Simulation summary

[r2SCAN meta-GGA] KBaScPoO6 (space group P4/nmm), element: O, face: (1 0 0): O vacancy formation energy E_vac at the surface = -0.34 eV
[r²SCAN+U] CoVO4 (space group C2/m): O vacancy formation energy E_vac at the surface = 0.45 eV
[r²SCAN+U] FeO(OH) (iron oxyhydroxide) (space group P-1), element: O: O vacancy formation energy E_vac at the surface = 3.87 eV
[r²SCAN+U] MoTeO6 (space group P21/c), element: O: O vacancy formation energy E_vac at the surface = -0.07 eV
[r²SCAN+U] La16CuNi7O32 (space group P-1), element: O, face: (-1 1 1): O vacancy formation energy E_vac at the surface = 3.32 eV
[r²SCAN+U] NiV2O6 (nickel metavanadate) (space group C2/m): O vacancy formation energy E_vac at the surface = 3.82 eV
[r²SCAN+U] BiMg2V3O12 (space group C2/c), element: O: O vacancy formation energy E_vac at the surface = 0.00 eV
[r²SCAN+U] Fe2W2MoO12 (space group Pbcn), element: O: O vacancy formation energy E_vac at the surface = 3.97 eV
[r²SCAN+U] PbV2O7 (space group R-3c), element: O: O vacancy formation energy E_vac at the surface = 1.84 eV
[r²SCAN+U] ZnMnO3 (space group R-3), element: O: O vacancy formation energy E_vac at the surface = 3.34 eV
[r²SCAN+U] Ca2FeScO6 (space group P21/c), element: O, face: (1 0 1): O vacancy formation energy E_vac at the surface = -0.85 eV
[r²SCAN+U] NiTi(PO4)2 (space group P21/c): O vacancy formation energy E_vac at the surface = 3.44 eV
[r2SCAN meta-GGA] Mg2NiO4 (space group P4122), element: O: O vacancy formation energy E_vac at the surface = 1.89 eV
[r²SCAN+U] LiGeVO4 (space group Imma), element: O: O vacancy formation energy E_vac at the surface = 3.31 eV
[r²SCAN+U] ScWO4 (space group Cmmm): O vacancy formation energy E_vac at the surface = 4.88 eV
[r2SCAN meta-GGA] BiMgTaO6 (space group P-421m), element: O: O vacancy formation energy E_vac at the surface = -0.23 eV
[r2SCAN meta-GGA] Ba3MgO4 (space group R-3c), element: O: O vacancy formation energy E_vac at the surface = 5.09 eV
[r²SCAN+U] Ca6FeCr5O24 (space group I-4m2), element: O: O vacancy formation energy E_vac at the surface = 0.47 eV
[r2SCAN meta-GGA] SrNiO3 (strontium nickelate) (space group Pnma), element: O: O vacancy formation energy E_vac at the surface = 1.90 eV
[r²SCAN+U] NiO2 (nickel dioxide) (space group Fd-3m), element: O: O vacancy formation energy E_vac at the surface = 0.98 eV
[r2SCAN meta-GGA] Ag2UW2O10 (space group Pnma): O vacancy formation energy E_vac at the surface = 3.33 eV
[r2SCAN meta-GGA] UV2O8 (uranyl metavanadate) (space group Pnma): O vacancy formation energy E_vac at the surface = 3.42 eV
[r2SCAN meta-GGA] Sr2Bi3FeO12 (space group C2/m), element: O, face: (0 0 1): O vacancy formation energy E_vac at the surface = 0.22 eV
[r2SCAN meta-GGA] Sr4NiGe3Te4O24 (space group P312), element: O, face: (0 0 1): O vacancy formation energy E_vac at the surface = 1.95 eV